DFT results

BaBi2Si3O9(TeO3) in P213
functional: DFT (r2SCAN)
volumetric mass density: 5.79 g cm⁻³
formation energy ΔEcp relative to the most competing phases: 37 meV atom⁻¹
cohesive energy Ec: 5.32 eV/atom

KScO2 in #166, temperature: 300
functional: Boltzmann equation in PET-MAD, on a structure that the potential relaxed and DFT didn't
relative coherence contribution to the lattice thermal conductivity at 300 K (BTE, machine-learned potential): 2.45 %
4ph share of the total scattering rate of heat-carrying phonons at 300 K (phonon BTE with an ML potential): 10.6 %
thermal-conductivity-weighted median phonon mean free path at 300 K from the BTE with a machine-learning interatomic potential: 15.9 nm
phonon thermal conductivity along a at 300 K from the BTE with MLIP force constants: 10.34 W m⁻¹ K⁻¹
κph,b (300 K, MLIP + BTE): 10.34 W m⁻¹ K⁻¹
κL,c(300 K) from MLIP + phonon BTE: 7.19 W m⁻¹ K⁻¹

Ti2NbGaH in #123
functional: DFT (PBEsol)
calculated band gap: 0.00 eV

TiSi2C3 in #160
functional: hybrid DFT (HSE06)
atomic volume: 10.4 A^3/atom

ZnGa2SiAs4 in #82
functional: DFT (r2SCAN)
formation enthalpy: -0.36 eV/atom

Al2Ti3Si2O13 in #157
functional: DFT (r2SCAN)
total magnetic moment per atom: 0.00 μB/atom

Mg3Be12Al2N12 in #162
functional: hybrid DFT (HSE06)
formation enthalpy: -1.12 eV/atom

Fe8Co3Au in #123
functional: DFT (r2SCAN)
G-modulus: 74 GPa
Young's modulus: 195 GPa

Sc3Zr4Tc16Zn in #156
functional: DFT (r2SCAN)
formation energy ΔEcp relative to the most competing phases: 34 meV atom⁻¹
density of states at the Fermi level: 1.02 per eV per atom

Sc7O2N5 in #12
functional: DFT (PBEsol)
total magnetic moment per atom: 0.00 μB/atom

spinel Sn3N4 in #227
functional: r²SCAN with the gap of HSE06, with independent particles
thin-film extinction coefficient (k) at λ = 193 nm: 0.96
Re(ñ) of the film at 193 nm: 2.88

Mn7Ti2O18 in #12
functional: r²SCAN+U
calculated direct band gap: 1.50 eV

Li2Mg4InGa3Al2Te10 in #3
functional: r²SCAN+rVV10
G-modulus: 16 GPa
Young's modulus: 42 GPa

Au2SbAsTe2 in #4
functional: r²SCAN+rVV10
volumetric mass density: 8.58 g cm⁻³
formation energy ΔEcp relative to the most competing phases: 43 meV atom⁻¹
cohesive energy Ec: 3.13 eV/atom

Bi2SbTe in #166, (10-14)-oriented surface
functional: r²SCAN+rVV10
surface formation energy: 0.39 J m-2

NaAu in #225
functional: r²SCANh
remark: without LO-TO splitting
maximum zone-center phonon frequency (no LO-TO splitting): 149 cm^-1

Ni4InO8 in #166, double counting: following, bands: r2scan, kelvin: 600
functional: r²SCAN+DMFT at 600 K, paramagnetic, with an assumed rate for phonons
remark: with mostly assumed scattering
dc resistivity ρ at T = 600 K (DMFT): 418 micro-ohm cm
DMFT Seebeck coefficient at 600 K: -47 μV K⁻¹

Ba2Te7O16 in #5, (111)-oriented surface
functional: DFT (r2SCAN)
surface formation energy: 0.33 J m-2

NbV2O6 in #7
functional: r²SCAN+U
calculated band gap: 0.38 eV

Mn3Sn2S2 in R-3m, (0001) surface
functional: DFT (r2SCAN)
work function φ: 4.69 eV

SnGeSi2 in #24
functional: DFT (r2SCAN)
calculated band gap: 0.69 eV

ScRh4Zn3 in R-3m
functional: DFT (r2SCAN)
rms Fermi velocity: 5.87 10⁵ m/s
unscreened plasma frequency along a: 5.28 eV
plasma frequency along the b axis: 5.28 eV
intraband plasma frequency for c-axis polarisation: 5.12 eV

Cu2MgO4 in #57
functional: DFT (r2SCAN)
volumetric mass density: 5.25 g cm⁻³
formation energy ΔEcp relative to the most competing phases: 12 meV atom⁻¹
cohesive energy Ec: 4.26 eV/atom

Al4Rh2O9 in P63/mcm
functional: hybrid DFT (HSE06)
calculated direct band gap: 4.20 eV
calculated band gap in the presence of spin-orbit coupling: 4.13 eV
volumetric mass density: 5.33 g cm⁻³
formation energy ΔEcp relative to the most competing phases: 47 meV atom⁻¹

HfTaCP in P63mc
functional: DFT (r2SCAN)
volumetric mass density: 11.79 g cm⁻³
formation energy ΔEcp relative to the most competing phases: 4 meV atom⁻¹
cohesive energy Ec: 7.41 eV/atom
density of states at the Fermi level: 0.14 per eV per atom

Nb19Ge5 in #47, (213)-oriented surface
functional: DFT (r2SCAN)
surface formation energy: 2.13 J m-2

Pd2PoTe in P-6m2
functional: isotropic Eliashberg theory in r²SCAN
r2SCAN superconducting transition temperature from isotropic Eliashberg theory: 2.2 K

BaTa3O8 in #65
functional: DFT (r2SCAN)
spectral width of the transparent region above the lowest plasmon frequency: 2.15 eV
width of the spectral range with hyperbolic behavior: 0.26 eV
CIELAB chroma C*ab: 15
lightness in CIE L*a*b* colour space: 29
redness (a*): 6
CIE 1976 colour parameter b*: -13

Th2Te5 in #12
functional: r²SCAN+D4
K0: 35 GPa

Be2PH in R-3m
functional: DFT (r2SCAN)
volumetric mass density: 1.72 g cm⁻³
formation energy ΔEcp relative to the most competing phases: 112 meV atom⁻¹
cohesive energy Ec: 3.46 eV/atom

Zn3Al in P4/mmm
functional: DFT (r2SCAN)
rms Fermi velocity: 15.76 10⁵ m/s
unscreened plasma frequency along a: 11.43 eV
plasma frequency along the b axis: 11.43 eV
intraband plasma frequency for c-axis polarisation: 11.05 eV

DyCuS2 in #62, temperature: 300
functional: Boltzmann equation in PET-OMat, on a structure that the potential relaxed and DFT didn't
Tr(κL)/3 at 300 K (BTE, ML interatomic potential): 1.35 W m⁻¹ K⁻¹
highest principal lattice thermal conductivity at 300 K from the Peierls–Boltzmann equation with a machine-learned force field: 1.71 W m⁻¹ K⁻¹
smallest eigenvalue of κ_lat (ML potential, phonon BTE, T = 300 K): 1.09 W m⁻¹ K⁻¹
MLIP-based Boltzmann-transport lattice thermal conductivity anisotropy (highest/lowest direction) at 300 K: 1.57
κL,avg (300 K, isotopically pure, BTE, MLIP): 1.36 W m⁻¹ K⁻¹
mean ratio of phonon linewidth to phonon frequency at 300 K from the Boltzmann equation with MLIP force constants: 7.00 %